First-principles data

Ni2Si (space group Pnma), Mg migration by the vacancy mechanism, on Ni's site, paired with a vacancy of Ni, axes b < a < c
functional: RPBE on r2SCAN geometries
remark: not checked against measurements
vacancy–solute binding energy, positive for attraction: 0.27 eV

zinc blende CdTe (space group F$\bar{4}$3m), nearest-neighbor $\mathrm{V_{Te}}$–$\mathrm{V_{Te}}$ pair, most favourable atomic arrangement for each defect charge
functional: HSE06
remark: not checked against measurements
lowest eigenvalue of the elastic dipole tensor in charge state +2, with the Fermi level at the VBM (positive for lattice expansion): 4.9 eV
intermediate principal component of the defect elastic dipole in charge state +2, Fermi energy at the valence-band maximum, positive for a defect that expands the host: 7.1 eV
highest elastic dipole principal value for the defect with charge +2, Fermi level at the top of the valence band (expansion positive): 8.1 eV